(2,4-dimethylpentadienyl)(ethylcyclopentadienyl)ruthenium adsorbed on amorphous SiO2 with 2.1 OSiMe3 and 2.1 OH per nm², coverage 0.69 per nm², intact / r²SCAN+rVV10 (remark: distant slab atoms move, so it may depend on the cell's size; one small patch, and a learned potential made the glass; the surface is metastable, as it has a lower form) / min. nonbonded d(Ru···H), Ru in adsorbate, H in surface: 2.75 Å / largest Ru-C bond length change upon adsorption: -0.073 Å / largest change in C–C bond distance upon adsorption: -0.013 Å
RuCp2 adsorbed on amorphous Al2O3 with 7.2 OH per nm², coverage 0.90 per nm², intact / r²SCAN+rVV10 (remark: one small patch, and a learned potential made the glass; the surface is metastable, as it has a lower form) / min. nonbonded d(Ru···H), Ru in adsorbate, H in surface: 2.84 Å / largest Ru-C bond length change upon adsorption: 0.013 Å